In-Ga-O in the amorphous phase (In:Ga at. ratio 1:5), O atom (bonded to 3 Ga; 2.45 Å from the defect) at interstitial H (charge -1; as H on metal; nearest metals Ga at 1.6 Å, Ga at 1.9 Å, Ga at 2.6 Å, Ga at 2.9 Å and Ga at 3.0 Å)
functional: r2SCAN
remark: such values missed their lab check; a learned potential made the glass; usually not the lowest form at this charge
¹⁷O quadrupole coupling constant (C_Q): 6.29 MHz
quadrupolar asymmetry parameter η_Q: 0.77

In-Ga-O in the amorphous phase (In:Ga at. ratio 1:2), O atom (bonded to 2 In and 2 Ga; 3.11 Å from the defect) at an O vacancy holding two H (charge 0; as two H on metals; the missing O was bonded to 2 In and 1 Ga; nearest metals Ga at 1.9 Å, Ga at 2.7 Å, In at 2.9 Å, Ga at 3.2 Å and In at 3.3 Å)
functional: r2SCAN
remark: such values missed their lab check; a learned potential made the glass
¹⁷O quadrupole coupling constant (C_Q): 3.23 MHz
quadrupolar asymmetry parameter η_Q: 0.36

In-Zn-O in the amorphous phase (In:Zn at. ratio 1:2), O atom (of a hydroxyl; neighbours In at 2.18 Å (which has 6 O), In at 2.19 Å (6 O); H at 0.967 Å; 0.97 Å from the defect) at an O vacancy holding two H (charge +2; as one H on metal and a hydroxyl; the missing O was bonded to 2 In and 2 Zn; nearest metals Zn at 1.9 Å, In at 2.4 Å, Zn at 2.7 Å, In at 2.7 Å and Zn at 3.1 Å)
functional: HSE06 on r2SCAN geometries
remark: such values missed their lab check; a learned potential made the glass
¹⁷O quadrupole coupling constant (C_Q): -6.48 MHz
quadrupolar asymmetry parameter η_Q: 0.70

a-InGaZnO (In:Ga:Zn = 1:3:2), O atom (bonded to 2 Ga and 2 Zn; 3.53 Å from the defect) at interstitial H (charge -1; as a hydroxyl; nearest metals Ga at 2.4 Å, Zn at 2.5 Å, In at 2.6 Å, Zn at 2.8 Å and Zn at 2.8 Å)
functional: HSE06 on r2SCAN geometries
remark: such values missed their lab check; a learned potential made the glass; metals trap two of the electrons, and in HSE06 such forms are almost never as stable as charge +1
¹⁷O quadrupole coupling constant (C_Q): 2.94 MHz

Ga-Zn-O in the amorphous phase (Ga:Zn at. ratio 1:5), O atom (bonded to 2 Ga and 1 Zn at 1.84 to 1.94 Å), pristine structure from quench run 7
functional: r2SCAN
remark: such values missed their lab check; a learned potential made the glass
¹⁷O quadrupole coupling constant (C_Q): 5.44 MHz
quadrupolar asymmetry parameter η_Q: 0.72

amorphous In-Zn oxide (In:Zn = 1:5), O atom (bonded to 1 In and 3 Zn; 2.99 Å from the defect) at an O vacancy holding two H (charge +2; as one H on metal and a hydroxyl; the missing O was bonded to 2 In and 2 Zn; nearest metals Zn at 1.8 Å, In at 2.4 Å, In at 2.4 Å, Zn at 2.8 Å and Zn at 3.6 Å)
functional: HSE06 on r2SCAN geometries
remark: such values missed their lab check; a learned potential made the glass
¹⁷O quadrupole coupling constant (C_Q): 2.07 MHz

Ga-Zn-O in the amorphous phase (Ga:Zn at. ratio 5:1), O atom (bonded to 3 Ga and 1 Zn; to 2 Ga and 1 Zn without the defect; 2.54 Å from the defect) at an O vacancy with one H 2.0 Å away (charge -1; as H on metal; the missing O was bonded to 3 Ga; the metals nearest to the vacant site are Ga at 1.2 Å, Ga at 1.5 Å, Ga at 2.9 Å, Ga at 3.3 Å and Ga at 3.5 Å)
functional: LAK on r2SCAN geometries
remark: such values missed their lab check; a learned potential made the glass; metals trap two of the electrons; includes a lasting rearrangement of the glass
¹⁷O quadrupole coupling constant (C_Q): 2.42 MHz

In-Zn-O in the amorphous phase (In:Zn at. ratio 2:1), O atom (bonded to 2 In and 2 Zn; 2.87 Å from the defect) at interstitial H (charge +1; as a hydroxyl; nearest metals Zn at 2.4 Å, In at 2.8 Å, In at 2.8 Å, In at 2.9 Å and In at 3.2 Å)
functional: LAK on r2SCAN geometries
remark: such values missed their lab check; a learned potential made the glass; the sign means little, as η is near 1
¹⁷O quadrupole coupling constant (C_Q): -1.65 MHz